Calculated properties

We ran hybrid DFT (HSE06) on a W_La center in cubic lanthana in Ia-3, #206 (on the 24d site with 6 O neighbours at a mean 2.45 Å) (remark: a charge may not be stable) and found that its PL band width W(300 K) for hole capture by the +2 state is 0.72 eV.

We ran hybrid DFT (HSE06) on a Nb_Al center in tetragonal ordered In0.5Al0.5P in P-4m2, #115 and found that its full width at half maximum of the emission band at room temperature for electron capture at charge +1 is 0.23 eV.

We ran DD-RSH-CAM on a C_In center in cubic ordered In0.25Al0.75P in P-43m, #215 (an ordered alloy) (remark: a charge may not be stable; this method missed its lab check on levels) and found that its PL band width W(300 K) for hole capture by the 0 state is 0.51 eV.

When Ta on Ga's site in GaAl3P4 in P-43m (an ordered alloy) is calculated with hybrid DFT (HSE06), the PL band width W(300 K) for hole capture by the 0 state is 0.23 eV.

We ran DD-RSH-CAM on a Ca_Al center in cubic ordered Ga0.75Al0.25P in P-43m, #215 (an ordered alloy) (remark: not converged with the cell's size; this method missed its lab check on levels) and found that its full width at half maximum of the emission band at room temperature for electron capture at charge 0 is 0.27 eV.

We ran hybrid DFT (HSE06) on a K_i center in cubic scandia (remark: the carriers may be the host's own; a lower state may be missing; this method missed its lab check on levels) and found that its PL band width W(300 K) for hole capture by the 0 state is 0.70 eV.

When a N_O center in zircon (ZrSiO4) is calculated with DD-RSH-CAM (remark: this method missed its lab check on levels), the full width at half maximum of the emission band at room temperature for electron capture at charge 0 is 0.78 eV.

We ran DD-RSH-CAM on vanadium (V, which isn't a vacancy) on Cd's site in wurtzite CdSe in P63mc (remark: this method missed its lab check on levels) and found that its PL band width W(300 K) for hole capture by the 0 state is 0.40 eV.

When a Pt_Mo center in 2H-molybdenum ditelluride in P63/mmc, #194 is calculated with DD-RSH-CAM, the PL band width W(300 K) for hole capture by the -1 state is 0.22 eV.

We ran DD-RSH-CAM on Pb on Al's site in zinc-blende AlP in F-43m (remark: a lower state may be missing; this method missed its lab check on levels) and found that its PL band width W(300 K) for hole capture by the 0 state is 0.32 eV.

When an Ir_Li center in ferroelectric lithium niobate in R3c, #161 is calculated with DD-RSH-CAM, the full width at half maximum of the emission band at room temperature for electron capture at charge +3 is 0.69 eV.

We ran hybrid DFT (HSE06) on a Ge_S center in zinc-blende ZnS and found that its PL band width W(300 K) for hole capture by the -1 state is 0.38 eV.

We ran DD-RSH-CAM on a Ru_i center in tetragonal ordered AlSb0.5As0.5 in P-4m2, #115 (an ordered alloy) (remark: a lower state may be missing; this method missed its lab check on levels) and found that its full width at half maximum of the emission band at room temperature for electron capture at charge +1 is 0.23 eV.

When Sb on S's site in Zn4SeS3 in P-43m (an ordered alloy) is calculated with DD-RSH-CAM (remark: this method missed its lab check on levels), the full width at half maximum of the emission band at room temperature for electron capture at charge 0 is 0.38 eV.

We ran DD-RSH-CAM on a Sr_Zn center in tetragonal zinc orthostannate in P4122, #91 (on the 4c site with 4 O neighbours at a mean 1.99 Å) and found that its full width at half maximum of the emission band at room temperature for electron capture at charge +1 is 0.65 eV.

We ran DD-RSH-CAM on a W_i center in magnesium aluminate spinel in Fd-3m, #227 (remark: a lower state may be missing; this method missed its lab check on levels) and found that its full width at half maximum of the emission band at room temperature for electron capture at charge +4 is 0.84 eV.

When an Au_In center in cubic ordered In0.25Al0.75As in P-43m, #215 (an ordered alloy) is calculated with hybrid DFT (HSE06), the PL band width W(300 K) for hole capture by the -2 state is 0.24 eV.

When a Bi_Cd center in wurtzite cadmium sulphide is calculated with DD-RSH-CAM (remark: a charge may not be stable), the full width at half maximum of the emission band at room temperature for electron capture at charge +2 is 0.36 eV.

When a Na_Al center in cubic ordered AlSb0.75As0.25 in P-43m, #215 (an ordered alloy) is calculated with hybrid DFT (HSE06), the full width at half maximum of the emission band at room temperature for electron capture at charge -1 is 0.28 eV.